Simulation summary

With vdW-DF-C09, we obtain for Ga2In2S3Se (space group No. 8) a calculated direct gap E_g,dir of 0.935 eV.
Calculations on ZnSr2O2Cl2 (space group No. 12) with DFT (r2SCAN) yield a lowest zone-center optical phonon frequency (negative if imaginary) of 83.06 1/cm, a mean high-frequency relative permittivity of 3.213 and a direction-averaged n(0) of 1.792.
With hybrid DFT (HSE06), we obtain for AlOs6Si (space group No. 123) (in the unit cell of Ni6AlSi) a DOS within ~0.2 eV of E_F of 0.900 states/eV per atom.
Calculations on Sn3Ge8Pb (space group No. 156) with DFT (r2SCAN) yield a lowest zone-center optical phonon frequency (negative if imaginary) of 27.54 1/cm.
Calculations on GaTiSi (space group No. 63) (under biaxial strain of +2.4% in the (001) plane) with DFT (r2SCAN) yield a DOS within ~0.2 eV of E_F of 0.483 states/eV per atom, a strain-induced change in total energy of 11.22 meV/atom and an average in-plane stress (tensile positive) of 4.789 GPa.
Calculations on Mn3FeAl4 (space group P4/mmm) (+1.5% biaxial strain in the (110) plane) with DFT-LDA yield a DOS within ~0.2 eV of E_F of 0.839 states/eV per atom, a spin polarisation near the Fermi level of -43.91 % and a largest on-site spin moment of 1.935 Bohr magnetons.
Calculations on AlTiC (space group No. 129) with LAK (remark: doubtful: it includes the strain energy of another functional's geometry) yield a formation energy per atom of -0.5 eV atom⁻¹.
With DFT (r2SCAN), we obtain for perovskite LuLaO3 (+2% [100] uniaxial strain, lateral dimensions fixed) a lowest zone-center optical phonon frequency (negative if imaginary) of 73.20 1/cm, a mean high-frequency relative permittivity of 4.342 and a direction-averaged n(0) of 2.084.
With SCAN+rVV10, we obtain for SnCdPb2Se4 (space group No. 160) (uniaxial strain ε = +1.6% along [0001]) a strain-induced change in total energy of 0.990 meV/atom and a uniaxial stress (+ tensile, − compressive) of 0.757 GPa.
With DD-RSH-CAM+SOC, we obtain for CuLaOSe (space group No. 129) (in the unit cell of LaCuOTe) a calculated VBM–CBM gap of 2.6 eV. In the lab, unstrained CuLaOSe (ZrCuSiAs type, P4/nmm) shows a band gap of 2.8 eV.
With DFT (PBEsol), we obtain for ZnBeSi2As4 (space group No. 82) a calculated VBM–CBM gap of 1.0 eV.
Calculations on MnZn3O4 (space group P-43m) with HISS yield a volume of 12 Å^3/atom.